{"compound": "Ti₃Fe₂Pd", "system": "(110)-oriented slab, about 8 Å thick, orientation given in the ordered crystal's axes, with manganese in place of the outermost iron", "method": "DFT (PBEsol)", "D(E) averaged from about 0.2 eV below to about 0.2 eV above E_F [states/eV per atom]": 0.975}
{"compound": "HfSnTaSe₆", "space_group": "No. 146", "method": "DFT-LDA", "theoretical energy gap [eV]": 0.00}
{"compound": "BaMgAsF", "system": "(100) film, about 11 Å thick (on the ordered crystal's own axes), with Sb for the outermost As", "method": "hybrid DFT (HSE06)", "theoretical energy gap [eV]": 1.26}
{"compound": "In₃N₂P", "space_group": "No. 1", "system": "germanium substituting for nitrogen (GeN) (site 3 of 4), 1 in every 8 substituted", "method": "WC", "remark": "doubtful", "M_tot per cell [μ_B]": 0.152, "max. atomic spin moment m_s [μ_B]": 0.063}
{"compound": "WPO₅", "space_group": "No. 15", "system": "selenium substituting for oxygen (SeO) (site 3 of 3), 1 in every 20 substituted", "method": "mBEEF", "D(E) averaged from about 0.4 eV below to about 0.4 eV above E_F [states/eV per atom]": 0.410}
{"compound": "KNbO3", "space_group": "R-3", "system": "(11-20) surface, 10.9 Å film", "method": "DFT (r2SCAN)", "CBM depth below vacuum [eV]": 2.43}
{"compound": "lanthanum disulfide(100) surface", "space_group": "No. 62", "system": "12.1 Å slab", "method": "HISS", "CBM depth below vacuum [eV]": 3.33}
{"compound": "SrSnO3", "space_group": "C2221", "system": "neutral Sr vacancy (5-fold site), 40-atom cell", "method": "TASK", "M_tot per cell [μ_B]": 2, "max. atomic spin moment m_s [μ_B]": 0.506}
{"compound": "Cu₄GaP₁₀", "space_group": "No. 160", "system": "neutral vacant copper site (VCu) (4-fold site), 30-atom supercell, referenced to the pure elements", "method": "hybrid DFT (HSE06)", "remark": "doubtful: it includes the strain energy of another functional's geometry", "E_form [eV]": 2.31}
{"compound": "ordered PbS₀.₆Te₀.₄(010) surface", "space_group": "No. 166", "system": "8.7 Å slab", "method": "rSCAN", "CBM depth below vacuum [eV]": 3.46}
{"compound": "Fe₃Si₄(010) surface", "space_group": "No. 12", "system": "9.0 Å slab", "method": "DFT (r2SCAN)", "total magnetic moment per atom [μB per atom]": 0.83}
{"compound": "MoFe₄(110) surface", "space_group": "No. 87", "system": "13.5 Å slab", "method": "PBEsol+DMFT", "largest screened d-shell local moment in the paramagnetic phase [μ_B]": 2.296, "max. instantaneous d moment [μ_B]": 2.625}